DFT results

compound; space group; functional; remark; formation energy per atom [eV/atom]
Ti₂NbCN₂; Imm2, orthorhombic; DFT (LDA); doubtful: it includes the strain energy of another functional's geometry; -1.59
TiNbO₄; Cmmm, orthorhombic; optB88-vdW; doubtful: it includes the strain energy of another functional's geometry; -3.12